Calculated properties

HSE06 ΔSCF on r2SCAN+rVV10 geometries gives a surface Hf atom (bonded to 7 O; 1.2 Å below the adsorbate-free surface's top heavy atom) beside reacted F2 (split into 2 × F (on Hf)) on pristine monoclinic HfO₂(001) (θ = 0.95 nm⁻²) (remark: its lab check passed, but had no case like this; the surface is metastable, as it has a lower form; its calibration, in a metal, may not carry over; other products may be lower; less sure for a transition metal in a compound) an EB(Hf 4f7/2) (adsorbate-free surface E_vac = 0, calibrated to one experimental line) of 21.98 eV.
HSE06 ΔSCF on r2SCAN+rVV10 geometries predicts that a Hf atom (bonded to 4 Cl, and to 2 O of the surface) of intact adsorbed HfCl4 on unfunctionalized (10-10) face of ZnO in the wurtzite structure (θ = 0.75 nm⁻²) (remark: its lab check passed, but had no case like this; its calibration, in a metal, may not carry over; less sure, as electrons probably drifted into a level that the hole pulls down; less sure for a transition metal in a compound) has an EB(Hf 4f7/2) (adsorbate-free surface E_vac = 0, calibrated to one experimental line) of 22.78 eV.
PBEsol ΔSCF on r2SCAN+rVV10 geometries predicts that a Hf atom (bonded to 4 F, and to 2 O of the surface) of intact adsorbed HfF4 on OH-terminated m-ZrO₂(-111) (4.5 bridging OH nm⁻²) (θ = 0.75 nm⁻²) (remark: its lab check passed, but had no case like this; its calibration, in a metal, may not carry over; a bond of the surface opens; less sure for a transition metal in a compound) has an EB(Hf 4f7/2) (adsorbate-free surface E_vac = 0, calibrated to one experimental line) of 21.70 eV.
PBEsol ΔSCF on r2SCAN+rVV10 geometries gives a Hf atom (in a molecule with no bond to the surface; bonded to O and 11 C) of intact adsorbed Hf(MeCp)2Me(OMe) on hydroxylated alpha-phase Al₂O₃ (0001) with 15.3 × 10¹⁴ bridging OH groups per cm² (θ = 0.73 nm⁻²) (remark: its lab check passed, but had no case like this; its calibration, in a metal, may not carry over; less sure for a transition metal in a compound) an EB(Hf 4f7/2) (adsorbate-free surface E_vac = 0, calibrated to one experimental line) of 19.97 eV.
r2SCAN ΔSCF on r2SCAN+rVV10 geometries gives a Hf atom (in C8H25HfN4; bonded to 4 N, and to 2 O of the surface) of reacted Hf(NMe2)4 (turned into C8H25HfN4 (with H from the slab, on In and O)) on hydroxyl-terminated bixbyite In₂O₃(111) with 3.4 bridging OH groups per square nanometer (θ = 0.56 nm⁻²) (remark: its lab check passed, but had no case like this; its calibration, in a metal, may not carry over; other products may be lower; less sure for a transition metal in a compound) an EB(Hf 4f7/2) (adsorbate-free surface E_vac = 0, calibrated to one experimental line) of 20.03 eV.
HSE06 ΔSCF on r2SCAN+rVV10 geometries predicts that a Hf atom (in a molecule with no bond to the surface; bonded to 3 N and 5 C) of intact adsorbed HfCp(NMe2)3 on β-Si₃N₄(0001) (6.0 NH₂/nm², 6.0 NH/nm²) (θ = 0.67 nm⁻²) (remark: its lab check passed, but had no case like this; its calibration, in a metal, may not carry over; less sure for a transition metal in a compound) has an EB(Hf 4f7/2) (adsorbate-free surface E_vac = 0, calibrated to one experimental line) of 19.68 eV.
HSE06 ΔSCF on r2SCAN+rVV10 geometries predicts that a Hf atom (in C8H24HfN4; bonded to 4 N, and to Cl of the surface) of reacted Hf(NMe2)4 (turned into C8H24ClHfN4 (with Cl from the slab, on Si)) on Cl-terminated Si₀.₅Ge₀.₅(100)-(2×1) (one Cl per dimer atom) (θ = 0.82 nm⁻²) (remark: its lab check passed, but had no case like this; one random arrangement of the alloy; its calibration, in a metal, may not carry over; other products may be lower; less sure for a transition metal in a compound) has an EB(Hf 4f7/2) (adsorbate-free surface E_vac = 0, calibrated to one experimental line) of 20.69 eV.
HSE06 ΔSCF on r2SCAN+rVV10 geometries predicts that a Hf atom (bonded to 4 N, and to O of the surface) of intact adsorbed Hf(NMe2)4 on AlN(0001) with three OH and one H₂O per four outermost Al atoms, one on each (θ = 1.00 nm⁻²) (remark: its lab check passed, but had no case like this; the slab has an unscreened polarization field; the surface is metastable, as it has a lower form; the slab's own field lowers the top's lines by roughly 0.55 eV against the substrate's; its calibration, in a metal, may not carry over; at best metastable, as a reacted form is lower; less sure for a transition metal in a compound) has an EB(Hf 4f7/2) (adsorbate-free surface E_vac = 0, calibrated to one experimental line) of 20.28 eV.
HSE06 ΔSCF on r2SCAN+rVV10 geometries gives a Hf atom (bonded to 4 Cl, and to 3 O of the surface) of intact adsorbed HfCl4 on TiO₂(101) (anatase, clean surface) (θ = 0.86 nm⁻²) (remark: its lab check passed, but had no case like this; its calibration, in a metal, may not carry over; less sure for a transition metal in a compound) an EB(Hf 4f7/2) (adsorbate-free surface E_vac = 0, calibrated to one experimental line) of 22.48 eV.